Simulation summary

amorphous SiO2, one Cl2 molecule, at one cell's lowest site, centred 3.34 Å from the nearest atom of the undisturbed glass, closest contact Cl to O 2.79 Å | PBE0-D3(BJ) on r²SCAN+rVV10 geometries (remark: not checked against measurements; a learned potential made the glass) | insertion energy (from the gas phase, negative when bound) -0.58 eV
CuAl2 (I4/mcm), Br trapped at a vacancy of Cu | r²SCAN+rVV10 on rescaled r²SCAN geometries (remark: not checked against measurements; the small cell strains the interstitial, raising its energy) | common logarithm of the vacancy content per matrix atom that puts half of the Br in Br–vacancy complexes at 100 °C -17.7 | common logarithm of the vacancy content per matrix atom that puts half of the Br in Br–vacancy complexes at 400 °C -10.6 | common logarithm of the vacancy content per matrix atom that puts half of the Br in Br–vacancy complexes at 800 °C -7.3
isolated slab of 5 cation layers cleaved from bulk brookite TiO2 parallel to (100), indexed with a = 9.2 Å, b = 5.4 Å, c = 5.1 Å, no adsorbates | r²SCAN+rVV10 (remark: not checked against measurements; the k-mesh can miss a band edge) | ionization potential (IP) at the face with the higher vacuum level 8.21 eV | lower of the two faces' vacuum levels minus the valence band edge energy 8.05 eV | electron affinity (E_vac − EC), higher-E_vac face 5.52 eV | electron affinity (EA) on the lower-vacuum-level side 5.36 eV | calculated band gap (counting any surface states) 2.69 eV
amorphous In-Zn-O with In:Zn = 1:1, Zn atom (bonded to 4 O; 3.24 Å from the defect) at an O vacancy (charge +2; the missing O was bonded to 2 In and 2 Zn; nearest metals Zn at 2.3 Å, In at 2.5 Å, In at 2.7 Å, Zn at 3.1 Å and Zn at 3.2 Å) | r2SCAN (remark: not checked against measurements; a learned potential made the glass; without the cell's charged background, about 0.2 eV higher per unit of positive charge; with the core hole its sign may differ) | initial-state chemical shift of the Zn 1s binding energy from its mean in the defect-free film 0.03 eV | Zn 1s binding energy shift without final-state effects, relative to the same atom in the absence of the defect -0.08 eV
symmetric tilt boundary on the (22-45) plane of hcp zirconium, rotation axis [1-100] | PBEsol + Landauer transport (remark: the same calculation in r2SCAN missed its lab check; may depend on the cell's size) | area-specific resistance 3.19 fΩ m² | mean electron reflection probability 64.3 % | ballistic Landauer conductance per unit area 0.2013 ×10¹⁵ S/m²
isolated slab with 6 metal-atom layers built from bulk P42/nmc HfO2 in the (110) orientation, hkl in the 3.6 × 3.6 × 5.2 Å cell setting, O → 2 F substitution at a coverage of 1 per 26 Å² on each surface | LDA on r²SCAN+rVV10 geometries (remark: not checked against measurements; it may have no barrier to the lower form; the bare film was held to its symmetry; only metastable) | oxygen-to-fluorine substitution energy of the bare film per O replaced by 2 F (reactant HF, byproduct H2O, negative if favorable) -2.897 eV
amorphous Si3N4 film surface with NH2 and NH site densities of 4.3 and 4.3 nm⁻², respectively, Si2Cl6 adsorbed, supercell area of 1.16 nm² | transition-state theory on rev-vdW-DF2//r²SCAN+rVV10 (remark: not checked against measurements; includes a surface proton's move; one patch of a glass that a learned potential made; the slab has a lower form) | Arrhenius desorption activation energy of the intact molecule at 250 °C 1.03 eV | lg(k_des/s⁻¹), molecular desorption, T = 150 °C 6.9 | lg(k_des/s⁻¹), molecular desorption, T = 250 °C 9.2 | lg(k_des/s⁻¹), molecular desorption, T = 350 °C 10.8 | lg(k_des/s⁻¹), molecular desorption, T = 450 °C 11.9
the reaction Hf(N(CH3)2)N* → HfN* + N(CH3)2* on Hf/N-terminated HfN(100) | optB88-vdW//rev-vdW-DF2 (remark: the same calculation in rev-vdW-DF2 missed its lab check; the program warned about an electronic state) | transition-state energy relative to the adsorbed reactant 0.91 eV
hafnium adatom on a free-standing trigonal-prismatic (2H) WSe2 monolayer | HSE06 (remark: such values missed their lab check) | (+2/+1) double donor level above the valence band -0.39 eV | (+2/+1) double donor level below the conduction band 2.47 eV | defect level ε(+2/+1) with respect to the vacuum level -5.87 eV
zinc indium gallium oxide (ZnInGaO4) (R3m, No. 160), indium-site boron | DD-RSH-CAM (remark: the carriers may be the host's own; a charge may not be stable; a further charge may be stable) | most positive stable charge state 2 e
t-Hf0.5Zr0.5O2:Ga (P42/nmc) with 6.25% Ga on the cation sublattice and 1.56% charge-compensating V_O on the O sublattice, coherent with the (001) plane of the polar phase at -1% biaxial strain, in its own most stable orientation, one SQS supercell (Hf15Zr15Ga2O63) | LDA (remark: not checked against measurements) | calculated band gap (counting any defect levels) 4.13 eV
elementary step cyclo[C(CH)CHCHCHCH]* → cyclo[C(C)CHCHCHCH]* + H* on the Ir(111) surface | harmonic transition-state theory on rev-vdW-DF2 (remark: this method missed its lab check on barriers) | log10 kf(200 °C) in s⁻¹ 7.7 | log10 kf(300 °C) in s⁻¹ 8.7 | log10 kf(400 °C) in s⁻¹ 9.4 | log10 of the backward rate constant in site⁻¹ s⁻¹ at 300 °C and unit coverages 7.8
180° domain wall on (010) in ferroelectric orthorhombic Pca2_1 Hf0.5Zr0.5O2 with Sm substituted for Hf at the wall, wall propagation by O passage through the cation plane, tetragonal mode flipped with zero polar-layer shift (local Pbca stacking), (001)-layered cations, defect charge -1, located at (0, 0, 0) of the nonpolar prototype cell, areal defect density 1/(53 Å²) | r²SCAN on r²SCAN+rVV10 geometries (remark: not checked against measurements; uncorrected for its images' field, which can attract the wall) | easier-direction activation barrier for a domain-wall step across the defect 0.848 eV | activation energy for the domain wall to step through the defect (harder direction) 0.904 eV | overall barrier to wall passage through the defect, lower-barrier direction 0.849 eV | overall barrier to wall passage through the defect, higher-barrier direction 0.909 eV
amorphous In-Ga-Zn oxide (In:Ga:Zn = 1:1:2), Zn atom (bonded to 5 O at 2.01 to 2.18 Å), defect-free, quenched sample 3 | r²SCAN with semicore states (remark: such values missed their lab check; a learned potential made the glass) | ⁶⁷Zn quadrupolar coupling constant C_Q 16.1 MHz
O dangling bond (backed by one Si) with added H near the interface of SiO2 on Si(001), distance from interface 1 into the amorphous SiO2: 4.0 Å | HSE06 (remark: one site in one model; a lower structure may be missing; this method missed its lab check) | energy required to remove H as a free atom with EF at the top of the Si valence band 4.64 eV | BE relative to gas-phase atomic H (EF = (EC + EV)/2 of Si, positive = favorable binding) 4.08 eV | H binding energy with respect to the isolated atom, Fermi energy at the conduction-band edge of Si (positive if binding is favourable) 3.51 eV
pristine NiAl (110) facet, surface Al atom (bonded to 6 Ni and 2 Al, and to N of the adsorbate; 0.4 Å above the adsorbate-free surface's top heavy atom; one of 2 alike) beside intact adsorbed Ti(NMe2)4, adsorbed at a surface density of 1.08 × 10¹⁴ per cm² | r²SCAN ΔSCF on r²SCAN+rVV10 geometries (remark: its lab check passed, but had no case like this) | XPS chemical shift of Al 2p3/2 from the substrate component 0.18 eV | initial-state component of the Al 2p3/2 binding energy shift with respect to the substrate line 0.21 eV | core-hole screening contribution to the Al 2p3/2 BE shift relative to the substrate signal -0.03 eV
a-Al2O3 slab with 7.2 surface OH per nm², reaction O-H* + Ru(tmm)(CO)3 → O-Ru(CO)3(tmm·H)* (Ru(tmm)(CO)3 = tricarbonyl(trimethylenemethane)ruthenium) at a full inhibitor layer of acetylacetone (enol) (bound by Hacac + OH* → C5H7O2* + H2O; 3.6 per nm²), less one molecule per cell,, lateral cell area 1.11 nm², under 10 Pa of gas | transition-state theory on rev-vdW-DF2//r²SCAN+rVV10 (remark: not checked against measurements; an unconfirmed saddle; one patch of a glass that a learned potential made; the product can fall back, so it assumes a further step that takes 1 s; the slab has a lower form; with estimated vibrations) | base-10 logarithm of the per-site net rate in s⁻¹ at 150 °C, assuming no competing reactions -21.6 | base-10 logarithm of the per-site net rate in s⁻¹ at 250 °C, assuming no competing reactions -20.2 | base-10 logarithm of the per-site net rate in s⁻¹ at 350 °C, assuming no competing reactions -19.2
reaction MoO2Br2(g) + 3/2 HCHO(g) → Mo(s) + 3/2 CO2(g) + 2 HBr(g) + 1/2 H2O(g) | RPBE//rev-vdW-DF2 (remark: this method missed its lab check, putting depositions too far uphill) | reaction energy without zero-point or thermal corrections 0.35 eV | reaction free energy at 200 °C with each gas at 1 bar -0.50 eV | reaction free energy at 300 °C with each gas at 1 bar -0.66 eV | reaction free energy at 400 °C with each gas at 1 bar -0.81 eV
gaseous MoBr3 | ωB97X-D3(BJ) | dipole moment μ 0.01 D
TiN (Fm-3m), free-standing 1.1 nm thick (111) film, 9 atomic layers, both faces Ti-terminated | PBEsol on rescaled r²SCAN geometries (remark: not checked against measurements) | excess energy with respect to bulk at 0 K with metallic titanium as the reference for surplus atoms 0.201 eV per atom | excess energy normalised by nominal surface area (T = 0 K, extra atoms referred to titanium metal) 1.89 J m⁻²
surface reaction NH3_ads + I_ads → NH2_ads + HI_ads on Si-terminated NiSi2(111) | optB88-vdW//rev-vdW-DF2 (remark: not checked against measurements) | ΔEr (each adsorbed species calculated separately) 1.06 eV
the reaction SiIN(C(CH3)(NCH3))(CH3)* → Me-amd* + SiI* on Si-terminated MnP-type RhSi(011) (axes b < a < c), Me-amd: N,N'-dimethylacetamidinate | harmonic transition-state theory on optB88-vdW//rev-vdW-DF2 (remark: the same calculation in rev-vdW-DF2 missed its lab check on barriers) | log10 kf(200 °C) in s⁻¹ 6.6 | log10 kf(300 °C) in s⁻¹ 7.7 | log10 kf(400 °C) in s⁻¹ 8.5
aqueous [Sb(C5H7O2)(OH)2], seesaw, singlet, ligand bound by 2 carbonyl O; ligand, in any protonation state: acetylacetonate | ωB97M-V/SMD//B3LYP-D4 with no outer waters | lowest Wiberg bond order from Sb to the ligand's carbonyl O 0.26 | highest Wiberg bond order from Sb to the ligand's carbonyl O 0.49 | lowest Sb–OH Wiberg bond index 0.65 | maximum antimony–hydroxide bond order (Wiberg) 0.70
a-Ta2O5 slab with 4.7 surface OH per nm², reaction [C6H5N]H* + HfCl4 → [C6H5N]HfCl3* + HCl at a full inhibitor layer of aniline (bound by aniline + OH* → C6H6N* + H2O; 3.9 per nm²), lateral cell area 1.27 nm², under 10 Pa of gas | transition-state theory on rev-vdW-DF2//r²SCAN+rVV10 (remark: not checked against measurements; one patch of a glass that a learned potential made; the slab has a lower form; with estimated vibrations) | base-10 logarithm of the per-site net rate in s⁻¹ at 150 °C, assuming no competing reactions -18.5 | base-10 logarithm of the per-site net rate in s⁻¹ at 250 °C, assuming no competing reactions -15.1 | base-10 logarithm of the per-site net rate in s⁻¹ at 350 °C, assuming no competing reactions -12.7
amorphous Zr2Al2O7 network, reaction Zr-O + H2O → Zr-OH + H-O of one molecule with one Zr-O bond, at one 1.97 Å bond picked for a low product, with the attacked Zr bonded to 6 O, and the leaving O to 3 Zr at angles of 104° and 146° to the bond, before the molecule comes | r²SCAN+rVV10 (remark: a learned potential made the glass) | Bader atomic charge Q of the attacked zirconium centre 2.61 e | net Bader charge on the departing O -1.28 e
surface decomposition of SiBr2CH3* to SiBrCH3* + Br* on the Si termination of tetragonal-phase MoSi2(112) | harmonic transition-state theory on r²SCAN+rVV10//rev-vdW-DF2 (remark: the same calculation in rev-vdW-DF2 missed its lab check on barriers) | log10 kf(200 °C) in s⁻¹ 6.4 | log10 kf(300 °C) in s⁻¹ 7.5 | log10 kf(400 °C) in s⁻¹ 8.2 | log10 of the backward rate constant in site⁻¹ s⁻¹ at 300 °C and unit coverages 3.9
single W adatom on suspended single-layer 1H-MoS2 containing one S vacancy in its upper face, at 2% biaxial tension, at the first-order saddle point of the penetration path | r²SCAN+rVV10 | h above the central plane of the sheet -0.21 Å | Bader charge of W 1.11 e | Hirshfeld magnetic moment of W 0.05 μB | net spin moment 0 μB | shortest W–S interatomic distance 2.36 Å | shortest W–Mo interatomic distance 2.42 Å
elementary step CH3CHO* + * → CH2CHO* + H* on Cu(111) | r²SCAN+rVV10//rev-vdW-DF2 (remark: not checked against measurements) | ΔEr (each adsorbed species calculated separately) -0.18 eV
gas-phase dissociative electron attachment e⁻ + SiF3(OEt) → SiF3⁻ + OEt | PBE0-D3(BJ)//ωB97X-D3(BJ) (remark: not checked against measurements; a structure keeps a stray imaginary mode) | thermochemical reaction threshold ΔE(0 K) 2.79 eV
Σ25 (430)[001] symmetric tilt grain boundary in fluorite CoSi2 | r2SCAN (remark: may include another fault beside the boundary; a lower structure may exist; may depend on the cell's size) | maximum interstitial hole radius (hole center to nearest nucleus) 2.46 Å
molybdenum impurity at the CSL Σ3 (112)[1-10] symmetric tilt boundary in face-centred cubic rhodium, one impurity atom per 0.71 nm² | RPBE (remark: the same calculation in r2SCAN missed its lab check) | solute segregation energy to the lowest-energy site from a substitutional site in bulk Rh (negative if bound) 0.05 eV
Mo atom inserted into amorphous Ta50Si20N30, relaxed from the largest voids, site-averaged | RPBE on r²SCAN geometries (remark: not checked against measurements; a learned potential made the glass; the glass settled further at some sites) | E_sol (ref. bulk Mo) 0.19 eV